Al1 As1 In1 P1 (space group No. 1), neutral point defect v_P (next to 3 Al and 1 In), 32-atom cell, from the pure elements
functional: DFT (LDA)
remark: doubtful: it includes the strain energy of another functional's geometry
ΔEf: 3.8 eV

Ga1 Ru1 Sc1 (space group No. 189), neutral point defect v_Ga (next to 3 Ru and 6 Sc), 27-atom cell, from the pure elements
functional: DFT (LDA)
remark: doubtful: it includes the strain energy of another functional's geometry
ΔEf: 2.6 eV

HfZrAu2Ge4 (space group P4mm), neutral Au-on-Hf antisite, 32-atom cell, from the pure elements
functional: PET-MAD-S 1.6 (machine-learned potential)
ΔEf: 3.5 eV

MgCu2SiS2Se2 (space group C2), neutral Mg interstitial, 32-atom cell, from the pure elements
functional: DFT-r2SCAN
ΔEf: 1.3 eV

La5Ag2Zn (space group I4/mcm), neutral Ag vacancy, 32-atom cell, from the pure elements
functional: DFT (LDA)
remark: doubtful: it includes the strain energy of another functional's geometry
ΔEf: 1.2 eV

Al1 Mn6 Sn5 Zr1 (space group No. 187), neutral point defect Al_Sn (site 3 of 4), 39-atom cell, from the pure elements
functional: SOGGA
remark: doubtful: it includes the strain energy of another functional's geometry
ΔEf: 0.1 eV

Cu1 K1 S3 Th1 (space group No. 63), neutral point defect v_S (5-fold site), 36-atom cell, from the pure elements
functional: MACE-MPA-0 (machine-learned potential)
ΔEf: 3.8 eV

Cu3 Pt2 Zn3 (space group No. 47), neutral point defect v_Cu (next to 2 Cu, 4 Pt and 6 Zn), 32-atom cell, from the pure elements
functional: SOGGA11
remark: doubtful: it includes the strain energy of another functional's geometry
ΔEf: 0.6 eV

Mg2 S3 Se3 Zn4 (space group No. 8), neutral point defect S_Se (next to 4 Zn), 48-atom cell, from the pure elements
functional: PET-OMAD-S (machine-learned potential)
ΔEf: -0.2 eV

Ga4 Sc1 V2 (space group No. 139), neutral point defect Sc_V, 28-atom cell, from the pure elements
functional: MACE-MPA-0 (machine-learned potential)
ΔEf: -0.1 eV

YGa6AlN8 (space group P-42m), neutral Al-on-Ga antisite (site 1 of 3), 32-atom cell, from the pure elements
functional: DFT-HSE06
ΔEf: -1.8 eV

Hf1 Se1 Te7 Zr3 (space group No. 6), neutral point defect v_Te (site 4 of 7), 24-atom cell, from the pure elements
functional: DFT (LDA)
remark: doubtful: it includes the strain energy of another functional's geometry
ΔEf: 3.2 eV

C5 Ge1 Si6 (space group No. 21), neutral point defect v_C (site 2 of 3), 72-atom cell, from the pure elements
functional: PET-MAD-S 1.6 (machine-learned potential)
ΔEf: 3.0 eV

TiSnTaS6 (space group Cm), neutral S vacancy (next to 1 Ta and 2 Ti), 27-atom cell, from the pure elements
functional: vdW-DF-cx
remark: doubtful: it includes the strain energy of another functional's geometry
ΔEf: 2.8 eV

Mo4S2SeTe5 (space group P3m1), neutral Mo vacancy (site 2 of 4), 36-atom cell, from the pure elements
functional: r²SCAN+rVV10
remark: doubtful: two programs disagree under rev-vdW-DF2
ΔEf: 3.7 eV

Hf1 N2 Sc1 (space group No. 166), neutral point defect v_Sc, 28-atom cell, from the pure elements
functional: DFT-HSE06
remark: doubtful: it includes the strain energy of another functional's geometry
ΔEf: 3.6 eV

LaY3As4 (space group Cmmm), neutral As vacancy (next to 2 La and 4 Y), 48-atom cell, from the pure elements
functional: DFT-r2SCAN
ΔEf: 3.6 eV

PtPd2Te3Se3, neutral Se vacancy in a sheet, 36-atom cell, from the pure elements
functional: DFT-HSE06
ΔEf: 1.2 eV

WMo3C4 (space group Pmn21), neutral Mo vacancy (site 3 of 3), 32-atom cell, from the pure elements
functional: DFT-r2SCAN
ΔEf: 5.9 eV

As3 Ga2 In5 P4 (space group No. 8), neutral point defect v_P (site 4 of 4), 42-atom cell, from the pure elements
functional: r²SCAN+rVV10
ΔEf: 3.0 eV

SnPt3S4Se4 (space group P3m1), neutral Se vacancy (site 2 of 4), 36-atom cell, from the pure elements
functional: MACE-MPA-0+D3(BJ) (machine-learned potential)
ΔEf: 2.0 eV

Cd4Zn2Se5Te (space group Cm), neutral H interstitial, 36-atom cell, from the pure elements
functional: DFT-PBEsol
ΔEf: 1.9 eV

K3NiO2 (space group P41212), neutral O vacancy, 24-atom cell, from the pure elements
functional: DFT-HSE06
remark: doubtful: it includes the strain energy of another functional's geometry
ΔEf: 4.8 eV

Ge7 Si4 Sn3 (space group No. 146), neutral point defect v_Si (site 1 of 2), 28-atom cell, from the pure elements
functional: PET-OMat-S (machine-learned potential)
ΔEf: 2.2 eV